## monoclinic Cs3Rb3Cl2Br4 in C2
r2SCAN+D3(BJ) results
calculated band gap: 5.0 eV

## orthorhombic Ta3In in Cmmm
HSEsol+SOC results
calculated band gap: 0.0 eV

## orthorhombic Pd3Sn in Pmmn, on the lattice of Cu3Sn
vdW-DF2 results
remark: doubtful: it relaxed to a cell whose proportions differ from the given one's by over 8%
calculated band gap: 0.0 eV

## monoclinic BaSr2Pb3Se4S2 in C2
r2SCAN0 results
calculated band gap: 3.1 eV

## monoclinic MgZnCd5Te7 in Cm, at 2 GPa
HSE06 results
calculated band gap: 1.9 eV

## cubic LaPdAs in F-43m, on the lattice of LaPdSb
B1WC results
calculated band gap: 0.9 eV

## GaAlN2 in P4/mmm, -3% uniaxial strain along [100]
SCAN0 results
calculated band gap: 3.5 eV

## tetragonal TlInSeCl6 in I-4
GW (G0W0 from HSE06) results
calculated band gap: 4.0 eV

## layered lithium chromite in R-3m
vdW-DF-cx results
calculated band gap: 0.9 eV

## quartz-type germanium oxide, +1.6% uniaxial strain along [1-100], other dimensions held
PBEsol results
calculated band gap: 3.3 eV
measured: unstrained GeO2 (hexagonal, quartz type, P3121): band gap 6.6 eV

## PbCdTe2 in P3m1
LDA results
calculated band gap: 0.5 eV

## L12 TiPd3 in Pm-3m, +2% biaxial strain in the (001) plane, other dimensions held
PBEsol results
calculated band gap: 0.0 eV

## aluminium nitride, -0.5% uniaxial strain along [0001]
revTPSS results
calculated band gap: 4.1 eV
measured: unstrained AlN (2H, P63mc): band gap 6.2 eV (direct)

## tetragonal Cu3BiSe4 in I-42m
HSE06 results
calculated band gap: 0.0 eV

## tetragonal MgCa4O5 in I4/m
PBEsol results
calculated band gap: 3.9 eV

## rhombohedral Hf2CGe in R3m
HSE06 results
calculated band gap: 0.0 eV